First-principles data

crystal  symmetry  theory  CO adsorption energy (HSE06+D4) [eV]
ZrOSe (001) surface  P4/nmm  the study of adsorption in HSE06+D4 (starting from r2SCAN's structures)  -0.61